r2SCAN predicts that rhombohedral YbZr4S8 (R-3m) has a number of 5d electrons per ytterbium atom in filled states of 1.8, a number of 4f electrons per ytterbium atom in filled states of 13.7, an occupied Yb 4f band centre relative to E_F of -0.52 eV, a number of 4d electrons per zirconium atom in filled states of 2.7, a number of 3p electrons per sulfur atom in filled states of 4.6 and an occupied S 3p band centre relative to E_F of -4.09 eV. r2SCAN+rVV10 predicts that monoclinic NiCoSe4 (P2/m) has an incompressibility of 65 GPa.